First-principles data

With LAK on r²SCAN geometries, we obtain for F-43m GaP containing 3.9×10²⁰ cm⁻³ of Zn_Ga defects (1.56% of Ga sites) (periodic array of neutral dopants, at the undoped r2SCAN lattice, no spin-orbit coupling) (remark: not checked against measurements) a ΔE$_V$ on doping (host-core aligned) of 0.063 eV, a Bloch character retained by the valence band edge of 95 %, a proportion of the VBM wavefunction residing on Zn of 1.9 %, a doping-induced conduction band edge shift (aligned at the host cores) of 0.032 eV, a fraction of spectral weight preserved at the conduction band edge of 99 % and a fraction of the conduction band edge state on zinc of 0.3 %.
With LAK on r²SCAN geometries, we obtain for InN:Ge (P6₃mc) with [Ge] = 4.5×10²⁰ cm⁻³ (1.39% of In sites) (periodic array of neutral dopants, at the undoped r2SCAN lattice, no spin-orbit coupling) (remark: not checked against measurements) a ΔE$_V$ on doping (host-core aligned) of -0.021 eV, a Bloch character retained by the valence band edge of 97 %, a proportion of the VBM wavefunction residing on Ge of 0.1 %, a doping-induced conduction band edge shift (aligned at the host cores) of -0.039 eV, a fraction of spectral weight preserved at the conduction band edge of 99 % and a fraction of the conduction band edge state on germanium of 0.7 %.
With LAK on r²SCAN geometries, we obtain for H_O-doped Zn$_2$SnO$_4$ (P$_{4122}$) at 3.12% site fraction, 1.5×10²¹ H/cm³ (periodic array of neutral dopants, site beside 3 Zn and 1 Sn, at the undoped r2SCAN lattice, site symmetry 1, no spin-orbit coupling) (remark: not checked against measurements) a ΔE$_V$ on doping (host-core aligned) of -0.040 eV, a Bloch character retained by the valence band edge of 89 %, a proportion of the VBM wavefunction residing on H of 0.0 %, a doping-induced conduction band edge shift (aligned at the host cores) of 0.231 eV, a fraction of spectral weight preserved at the conduction band edge of 93 % and a fraction of the conduction band edge state on hydrogen of 2.7 %.
Calculations on rhombohedral InGaZnO$_4$ (R3m) with V substituting for 11.1% of the Zn (1.4×10²¹ dopants per cm³) (crystal with Ga and Zn in separate layers, periodic array of neutral dopants, at the undoped r2SCAN lattice, no spin-orbit coupling) with TASK on r²SCAN geometries (remark: not checked against measurements) yield a ΔE$_V$ on doping (host-core aligned) of -0.194 eV, a Bloch character retained by the valence band edge of 70 %, a proportion of the VBM wavefunction residing on V of 0.7 %, a valence band edge spin splitting (minority minus majority) of 0.010 eV, a doping-induced conduction band edge shift (aligned at the host cores) of -0.031 eV and a fraction of spectral weight preserved at the conduction band edge of 99 %.